First-principles data

When the reaction Ru(dmbd)(CO)3 → Ru(dmbd)(CO)2* + CO* (Ru(dmbd)(CO)3 = tricarbonyl(2,3-dimethylbutadiene)ruthenium) at a full inhibitor layer of 3-hexyne (bound by hexyne → C6H9* + ½ H2; 2.7 per nm²), less one molecule per cell, on bare Cu(111) (1.48 nm² cell) is calculated with r2SCAN+rVV10 (remark: not checked against measurements; the inhibitors move aside, over an unknown barrier; the top may be a constrained point on the way into the layer), the saddle-point energy relative to the isolated reactants is 0.07 eV.